At the r²SCAN+rVV10 level, a (312) slab of MgCdSn$_2$P$_4$ in I$\bar{4}$ (remark: may be polar) shows a surface energy of 1.00 J/m2. According to r2SCAN meta-GGA, a (001) slab of CaTa$_2$Ru$_3$ in P4/mmm has a surface energy of 1.15 J/m2.